DFT results

With transition-state theory on HSE06-D3(BJ)//r2SCAN+rVV10, we obtain for the reaction SiH2Cl2(g) → SiHCl2* + H* (dissociative adsorption) at the two atoms of one dimer (bare Si and bare Si) on otherwise hydrogen-terminated Si(001) 2x1 surface (surface cell area 2.36 nm²) (remark: r2SCAN+rVV10 missed its lab check on barriers) a log10(rate/s⁻¹) per free site from the gas at 1 Torr, 400 °C of 3.7, a log10(rate/s⁻¹) per free site from the gas at 1 Torr, 600 °C of 3.2, a log10(rate/s⁻¹) per free site from the gas at 1 Torr, 800 °C of 2.9, a log10(rate/s⁻¹) per free site from the gas at 1 Torr, 1000 °C of 2.8, a log₁₀ of the first-order rate constant for reaction from the adsorbed state, in s⁻¹, at 400 °C of 11.4 and a log₁₀ of the first-order rate constant for reaction from the adsorbed state, in s⁻¹, at 600 °C of 11.6. With rev-vdW-DF2, we obtain for SiCl2 adsorbed on Si-terminated tetragonal MoSi2(112) precovered with 3.2 CH per nm² (1.24 nm² surface supercell) (remark: the surface itself rearranges) a net adsorbate charge (Bader partitioning of the electron density) of -0.25 e, a ΔΦ_ads of 0.53 eV and a wavenumber of the stiffest harmonic adsorbate mode of 499 cm-1. With r2SCAN, we obtain for the Σ35 (513)[11-2] symmetric tilt grain boundary in rock-salt HfN (remark: not checked against measurements) a grain boundary energy of 1.966 J m⁻² and an excess volume per unit interface area of 0.62 Å. With optB88-vdW//rev-vdW-DF2, we obtain for splitting of chemisorbed or physisorbed CH₃NH into CH₃* + NH* on aluminum-terminated θ-CuAl₂(001) (remark: not checked against measurements) a reaction energy E_rxn, non-interacting separate adsorbates of -1.01 eV. Calculations on a Si dangling bond (back-bonded to two Ge and one O) near the HfO₂/SiO₂/Si₀.₇₅Ge₀.₂₅(001) interface with Si₀.₇₅Ge₀.₂₅ strained to Si (0.4 Å into the Si0.75Ge0.25 from interface 4, the lower (001) face of Si0.75Ge0.25 against SiO2, total charge 0, reaction: Si-H + HF → Si-F + H2) with r2SCAN (remark: one path at one site in one model; not checked against measurements) yield an EIS − [E(neutral passivated site) + E(HF, gas)] of -0.83 eV, a transition-state energy relative to the isolated neutral passivated site and gas-phase HF of 1.10 eV and an E(separated products) − E(separated reactants) of -1.37 eV. With transition-state theory on rev-vdW-DF2//r2SCAN+rVV10, we obtain for the reaction O-H* + CoCp2 → O-Co(C5H5)* + CpH (CoCp2 = bis(cyclopentadienyl)cobalt) at a full inhibitor layer of acetic acid (bound by AcOH + OH* → C2H3O2* + H2O; 3.4 per nm²), less one molecule per cell, on amorphous SiO₂ with 4.1 OH per 100 Å² of surface (1.45 nm² supercell, gas pressure 10 Pa) (remark: not checked against measurements; one patch of a glass that a learned potential made; the slab has a lower form; with estimated vibrations) an Arrhenius activation energy of the reaction from the adsorbed state at 250 °C of 1.54 eV, a log10(k/s⁻¹) from the adsorbed state at 250 °C of -3.6, a base-10 logarithm of the reverse rate coefficient in s⁻¹ at 250 °C of 5.0 and a log10 of the reactive sticking coefficient at 250 °C of -15.4. Calculations on the reaction O-H* + MoCl5 → O-MoCl4* + HCl at a full inhibitor layer of hexanethiol (bound by HexSH + OH* → C6H13S* + H2O; 4.5 per nm²) on amorphous Al₂O₃ with 7.2 OH per 100 Å² of surface (1.11 nm² surface unit cell) with HSE06-D3(BJ)//r2SCAN+rVV10 (remark: not checked against measurements; from a constrained structure, not a true saddle; one patch of a glass that a learned potential made; the slab has a lower form) yield a ΔETS (vs. separated reactants) of 1.58 eV and an inhibitor-induced shift in transition-state energy (inhibited minus uninhibited surface, each at its best site) of 3.02 eV. Calculations on SiHN(C(CH₃)(NCH₃))(CH₃) at the Co/Si-terminated CoSi(100) surface with RPBE//rev-vdW-DF2 (remark: the same calculation in rev-vdW-DF2 missed its lab check) yield a ΔE_form (ref. CH₄(g), NH₃(g), SiH₄(g), H₂(g)) of 4.62 eV. Calculations on an O atom (bonded to 2 In and 1 Zn at 1.92 to 2.10 Å) in amorphous indium gallium zinc oxide with an atomic ratio of In:Ga:Zn = 1:2:1 (pristine, quenched model 4) with r2SCAN with semicore states (remark: such values missed their lab check; a learned potential made the glass) yield a ¹⁷O quadrupole coupling C_Q (eQV_zz/h) of 5.57 MHz. With harmonic transition-state theory on r2SCAN+rVV10//rev-vdW-DF2, we obtain for the reaction Ni(iPr-amd)* → Ni* + iPr-amd* on Si-terminated NiSi2(111) (iPr-amd: N,N'-diisopropylacetamidinate) (remark: the same calculation in rev-vdW-DF2 missed its lab check on barriers; the surface itself rearranges; the barrier may be too low, as DFT didn't follow the whole path) a log10 k_fwd (s⁻¹) at 200 °C of -4.5, a log10 k_fwd (s⁻¹) at 300 °C of -1.4, a log10 k_fwd (s⁻¹) at 400 °C of 0.8 and a log10 kb (s⁻¹ per site, unit coverages) at 300 °C of 3.5. Calculations on P in place of one Si atom 3.5 Å below the Ni-terminated δ-Ni2Si(100) surface (axes b < a < c) with rev-vdW-DF2 (remark: this method missed its lab check on pure metals; the clean slab may be magnetic) yield a ΔE_sub (P from PH₃(g) − 3/2 H₂(g), Si to Si(s)) of -0.03 eV. With HSE06, we obtain for a Cr-for-Cd substitution (CrCd) in zincblende cadmium sulphide (remark: this method missed its lab check on levels) an emission linewidth at 300 K for electron capture by the +1 charge state of 0.41 eV. Calculations on the formation of neutral [Ge(OH)₄] plus H₂O and H⁺ from the [Ge(OH)₃(H₂O)₂]⁺ cation in water with PBE0-D3(BJ)/SMD//B3LYP-D4 with 12 explicit outer waters (remark: the same calculation in ωB97M-V/SMD missed its lab check; the method's mean absolute error on like measurements is 2.2 log units) yield a pK_a at 25 °C of -2.4. Calculations on Al_Co substitution at the Σ11 (113)[11̄0] STGB in CaF2-type CoSi₂ (solute coverage 2.13 atoms/nm²) with r2SCAN yield a shortest Al–Si interatomic distance of 2.48 Å, a shortest Al–Co interatomic distance of 2.52 Å and a GB expansion along the plane normal, referenced to the clean GB of 0.17 Å. Calculations on the band of the O-H stretch of hydrogen-bonded OH bonded to two Hf (2 modes per cell) at the reacting site before the step O-H* + Hf(OMe)4 → O-Hf(OMe)3* + MeOH on (1̄11) facet of monoclinic HfO₂ hydroxylated to 2.3 terminal and 2.3 bridging OH sites per nm² (1.3 nm² supercell) with rev-vdW-DF2 yield an avg. bond length (stretching bonds) of 1.012 Å. With r2SCAN+rVV10, we obtain for a freestanding Hf₀.₅Zr₀.₅O₂ membrane with (101) faces and 8 cation layers, derived from the polar oIII polymorph (Pca2_1) (polarization along the c axis, alternating Hf/Zr layers, bare surfaces) (remark: not checked against measurements; includes the effect of the field from its faces' net charge) a surface excess energy per unit area relative to the parent crystal, averaged over both sides of 2.207 J m⁻² and a relative energy with the bulk monoclinic (P21/c) phase set to zero of 672.4 meV per cation.